Computed values

Calculations on Sc₂SSe₂ (Immm, No. 71) with r2SCAN meta-GGA yield a formation energy from the elements of -2.02 eV/atom.
With r2SCAN meta-GGA, we obtain for Rb₂Na₂ZrS₃Se (P1, No. 1) a formation energy from the elements of -1.54 eV/atom.